DFT results

Within DFT (r2SCAN), GeSi2Sn3 (space group I-4m2) is found to have a mean atomic volume of 27.7 Å3/atom.
AlB4Mn2Mo (space group Pmmm) was studied in rSCAN, where its density of states within about 0.2 eV of the Fermi energy equals 0.385 states/eV per atom, its spin polarization around the Fermi energy equals -37.27 % and its highest spin magnetic moment among all atomic sites equals 2.138 Bohr magnetons.
Within r²SCAN+D3(BJ), HfS2 (space group P-3m1) (on the lattice of HfSe2) is found to have a GH of 17.99 GPa, a Hill-averaged Young's modulus of 40.16 GPa, an elastic tensor component C11 of 119.4 GPa, an elastic tensor component C12 of 14.57 GPa and an elastic tensor component C13 of -2.50 GPa.
AuMg3Si2Y3 (space group P-62m) was studied in r²SCAN-L, where its ΔHf equals -0.70 eV atom⁻¹.